Simulation summary

Compound	Symmetry	System	Functional	Remark	Result
reaction RhCp(CO)2* → Rh(cyclo[CCHCHCHCH])(CO)2* + H* on Rh(111) precovered with 1.9 (Cp) per nm²	-	surface cell area 1.57 nm²	harmonic transition-state theory on r2SCAN+rVV10//rev-vdW-DF2	the same calculation in rev-vdW-DF2 missed its lab check on clean surfaces' barriers; the slab's lower magnetic state isn't used; may be too fast, as any rise to the separated fragments isn't counted	log10 of the forward rate coefficient in s⁻¹ at 200 °C 6.8; log10 of the forward rate coefficient in s⁻¹ at 300 °C 7.8; log10 of the forward rate coefficient in s⁻¹ at 400 °C 8.5; log10 of the reactive sticking coefficient at 300 °C, neglecting site blocking by the layer 0.0
β-Ga2O3 (C2/m) with Si on 4.17% of the Ga sites (1.6×10²¹ cm⁻³)	-	periodic array of neutral dopants, site beside 4 O, at the undoped r2SCAN lattice, site symmetry m, no spin-orbit coupling	TASK on r2SCAN geometries	not checked against measurements	no. of mobile electrons per dopant atom 1
a-InGaZnO4 cooled at a rate of 3 × 10¹² K/s	-	O atom (bonded to 1 In and 2 Ga; 2.59 Å from the defect) at interstitial H (charge +1; as a hydroxyl; nearest metals Zn at 2.3 Å, Ga at 2.4 Å, In at 2.5 Å, In at 2.8 Å and Zn at 3.0 Å)	DFT-r2SCAN	such values missed their lab check; a learned potential made the glass; includes a lasting rearrangement of the glass	¹⁷O quadrupole coupling constant (C_Q) 5.78 MHz; quadrupole asymmetry parameter η 0.50
Au2PbP2	Cmcm	r2SCAN-relaxed structure, a < c < b	DFT-r2SCAN	-	specific Sharvin conductance, (001) plane 0.446 ×10¹⁵ S/m²; specific Sharvin conductance, (100) plane 0.508 ×10¹⁵ S/m²; specific Sharvin conductance, (010) plane 0.381 ×10¹⁵ S/m²; specific Sharvin conductance, (110) plane 0.511 ×10¹⁵ S/m²; specific Sharvin conductance, (101) plane 0.513 ×10¹⁵ S/m²; specific Sharvin conductance, (011) plane 0.446 ×10¹⁵ S/m²
titanium disilicide (113) surface	Fddd	outer planes as cut: Ti/Ti/Si/Si at depths of 0.0/0.6/0.8/1.4 Å, axes: 4.8 × 8.3 × 8.5 Å	rev-vdW-DF2	not checked against measurements	surface energy (at mid-range chemical potentials) 2.78 J/m^2; surface energy (Si-poor limit) 2.74 J/m^2; surface energy (Si-rich limit) 2.82 J/m^2
the reaction Al(CH3CH(CH2)CH3)2(acac)* → Al(CH3CH(CH2)CH3)(acac)* + CH3CH(CH2)CH3* on Al/Ni-terminated NiAl(110)	-	acac: acetylacetonate	harmonic transition-state theory on RPBE//rev-vdW-DF2	the reactant is unbound in this method, so this means little	log10 of the forward rate coefficient in s⁻¹ at 200 °C 6.7; log10 of the forward rate coefficient in s⁻¹ at 300 °C 7.9; log10 of the forward rate coefficient in s⁻¹ at 400 °C 8.8
S substituting for Si at the coincidence interface of tetragonal MoSi2(110) with Ti(0001)	-	A = 0.71 nm² per solute, coincidence lattice of 4:9 surface meshes, azimuthal rotation 0.1°, Ti strained by 2.8% and 2.5%	DFT-PBEsol	the same calculation in r2SCAN missed its lab check; an idealized interface, with no sites tried inside the Ti; a lower structure may exist; a lower, rearranged form isn't counted; the conductor would break within itself first	change in Griffith work of interfacial separation per solute atom (Rice-Wang, negative if embrittling), solute on the titanium fracture surface -1.83 eV
Bi5Cu4S10	C2/m	relaxed using the r2SCAN functional, b the shortest axis and a the longest	r2SCAN + Boltzmann transport with a constant mean free path	this method missed its lab check; so anisotropic that a polycrystal's value can lie far from the mean	effective carrier density derived from the magnitude of the averaged Hall coefficient at 295 K 0.407 ×10²² cm⁻³; 295 K Hall mobility per nm of MFP 2.39 cm²/(V s)
amorphous HfO2 with 6.7 OH per nm²	-	H2O adsorbed on a full inhibitor layer of trichloro(propyl)silane (bound by Si(nPr)Cl3 + H* → SiC3H7Cl2* + HCl; 2.5 per nm²), 1.19 nm² cell, gas at 10 Pa	transition-state theory on HSE06-D3(BJ)//r2SCAN+rVV10	r2SCAN+rVV10 missed its lab check on layers' densities and losses; one patch of a glass that a learned potential made	log10 of the fractional coverage of physisorbed or chemisorbed intact molecules in equilibrium with the gas at 250 °C, not counting reactions -5.6
one Pt atom on unsupported monolayer h-BN with a four-atom pore (one N and its three neighbours missing)	-	at its adsorption site	r2SCAN+rVV10	this method missed its lab check	d⊥ from the sheet mid-plane 0.00 Å
aqueous cleavage of the Si-O bond of SiF-O at a corner of the cage Si4O6, whose other corners bear H (a cluster model of SiO2) by F⁻	-	microsolvated by 3 extra waters, 1 mol/L etchant, associative route	ωB97M-V/SMD//B3LYP-D4	this method missed its lab check; in ωB97M-V/SMD it lies below a neighboring minimum, so is no barrier from that side	activation free energy from the separated reactants to the first transition state (Si–F bond formation) at 25 °C 36.1 kJ/mol
the aqueous reaction H2O2 + Ti(NH2)3(NHTi(NH2)3) → Ti(NH2)4 + Ti(NH2)3(OOH)	-	undissociated molecules at 1 mol/L in pure water, no explicit solvent	ωB97M-V/C-PCM//B3LYP-D4	checked against only a few measurements	ΔG of reaction (25 °C) -9.8 kJ/mol
EI fragmentation pathway ScCl + e⁻ → Sc⁺ + Cl + 2e⁻ (gas phase)	-	-	PBE0-D3(BJ)//ωB97X-D3(BJ)	not checked against measurements; a ground state's spin is unsure	Eth (thermochemical, 0 K) 10.98 eV
missing O atom with 2 H atoms added, near the boundary of amorphous SiO2 on amorphous InGaZnO4	-	d_int = 1.3 Å (in a-InGaZnO4, from interface #1)	DFT-HSE06	one site in one model; the glass itself may hold the carrier; the passivant doesn't stay bonded at the defect; includes a wider rearrangement of the stack; an unsure charge correction; this method missed its lab check	+4/+2 CTL referenced to the VBM of amorphous InGaZnO4 2.57 eV
α-arsenic selenide	-	Mg_As, site 4e (3 × Se, mean bond length 2.42 Å)	r2SCAN+rVV10 with HSE06 band edges	a charge may not be stable; this method missed its lab check	(3+/+) charge transition level above the VBM 0.11 eV; (3+/+) charge transition level below the CBM 1.89 eV
LuRhSn	P-62m	DFT-r2SCAN optimised crystal structure	r2SCAN with spin–orbit coupling	-	ρ₀λ product along a (constant mean free path approximation) 21.9 ×10⁻¹⁶ Ω m²; ρ₀λ product along c (constant mean free path approximation) 13.4 ×10⁻¹⁶ Ω m²; resistivity scaling figure of merit ρλ (constant-λ approximation, from orientation-averaged σ) 18.1 ×10⁻¹⁶ Ω m²
gas-phase reaction Ge(NMe2) → Ge + NMe2	-	-	a collision-limit estimate on r2SCAN-D4//PBE0-D3(BJ)	not checked against measurements	log10 of an upper bound on the high-pressure rate constant in s⁻¹ at 200 °C -16.5; log10 of an upper bound on the high-pressure rate constant in s⁻¹ at 300 °C -10.7; log10 of an upper bound on the high-pressure rate constant in s⁻¹ at 400 °C -6.6
magnesium oxide	Fm-3m	coherent twin boundary through the cations on (111), repeat distance 30 Å	TASK on r2SCAN geometries	not checked against measurements	theoretical bandgap narrowing 0.623 eV; valence band maximum relative to that of the perfect crystal 0.017 eV; conduction band offset relative to the perfect crystal (positive upward) -0.606 eV
unimolecular decomposition of isolated SnHCl2⁺ to Cl and a rearranged SnHCl⁺ ion	-	-	ωB97M-V//ωB97X-D3(BJ)	not checked against measurements	dissociation energy D_0 2.73 eV
cleavage of iodine from surface-bound SiF2I, with SiF2 and I both staying adsorbed, on tetragonal MoSi2(112) terminated by silicon	-	-	r2SCAN+rVV10//rev-vdW-DF2	the same calculation in rev-vdW-DF2 missed its lab check; further bonds break past the saddle	activation energy from the adsorbed reactant 0.64 eV
Ga-substituted h-BN monolayer with an adjacent V_N, Ga on the B sublattice, free-standing	-	-	DFT-HSE06	such values missed their lab check	(+/0) charge transition level above the VBM 1.78 eV; (+1/0) charge transition level relative to the vacuum level -4.79 eV; (0/−) charge transition level above the VBM 4.28 eV; (0/-1) charge transition level relative to the vacuum level -2.29 eV
the aqueous equilibrium [Fe(H2O)6]²⁺ + C5H7O2⁻ ⇌ [Fe(C5H7O2)(H2O)4]⁺ + 2 H2O	-	ligand, in any protonation state: acetylacetonate	r2SCAN-D4/SMD//B3LYP-D4 with 12 explicit outer waters	the same calculation in ωB97M-V/SMD missed its lab check; the method's mean absolute error on like measurements is 1.9 log units	log10 of the stability constant at 25 °C 11.8
Si(100)-(2×1), with one NH2 and one H on each dimer, and every NH2 on the same side of the row	-	band of the antisymmetric N-H stretch of NH2 bonded to Si (3 modes per cell) at the reacting site before the step N-H* + SiMe3(NMe2) → N-SiMe3* + HNMe2, 1.2 nm² cell	r2SCAN+rVV10	-	intensity-weighted average harmonic wavenumber 3569 cm-1; Morse-estimated fundamental ν01 3410 cm-1; harmonic band position after H → D exchange 2630 cm-1
metathesis reaction AlF3(g) + SiH3N(CH3)2(g) → Al(N(CH3)2)F2(g) + SiH3F(g)	-	-	collision-limit rate theory on PW6B95-D3(BJ)//ωB97X-D3(BJ)	not checked against measurements; no saddle was found, and the real rate may be far lower; the pair may be trapped as a complex	common logarithm of an upper bound on the second-order rate coefficient in cm³ molecule⁻¹ s⁻¹ at 100 °C in the infinite-pressure limit -9.9; common logarithm of an upper bound on the second-order rate coefficient in cm³ molecule⁻¹ s⁻¹ at 200 °C in the infinite-pressure limit -9.9; common logarithm of an upper bound on the second-order rate coefficient in cm³ molecule⁻¹ s⁻¹ at 300 °C in the infinite-pressure limit -9.9; common logarithm of an upper bound on the second-order rate coefficient in cm³ molecule⁻¹ s⁻¹ at 400 °C in the infinite-pressure limit -9.9